Calculated properties

Compound  Space group  Case  Method  Remark  Result
calcium thiosilicate  Fddd  calcium-site sodium, 1 in 8  r²SCAN+D3(BJ)-ATM  doubtful: the moment doesn't fit the electron count, so bands are partly filled on this k-mesh  total spin magnetic moment of the cell 0.513 μ_B; highest spin moment of any atom 0.077 μ_B
MgMn₂Cl₆  C2/m  neutral manganese vacancy defect, 36-atom cell  DFT-r2SCAN  not the ground state  total spin magnetic moment of the cell 33 μ_B; highest spin moment of any atom 4.551 μ_B
Ga₂AlN₂P  Imm2  neutral aluminum vacancy defect, 30-atom cell  DFT (LDA)  -  total spin magnetic moment of the cell 1 μ_B; highest spin moment of any atom 0.346 μ_B
Ir₄Cu₃O₁₂  Im3̄  iridium-site rhodium, 1 in 8  optB88-vdW  doubtful  total spin magnetic moment of the cell 0.054 μ_B
Ra₂LaOsO₆  Fm3̄m  neutral copper interstitial, 30-atom cell  r²SCAN+D3(BJ)  not the ground state  total spin magnetic moment of the cell 8 μ_B; highest spin moment of any atom 1.545 μ_B
silica  Ibam  silicon-site iridium (site 1 of 2), 8.33% Ir  DFT-r2SCAN  -  total spin magnetic moment of the cell 1 μ_B; highest spin moment of any atom 0.473 μ_B
KNaCu₂Te₂  P3̄m1  tellurium-site bismuth, 1 in 8  DFT (LDA)  doubtful  total spin magnetic moment of the cell 0.000 μ_B; highest spin moment of any atom 0.000 μ_B
thallium tin trichloride  R3̄  tin-site indium, 1 in 6  rVV10  -  total spin magnetic moment of the cell 1 μ_B; highest spin moment of any atom 0.340 μ_B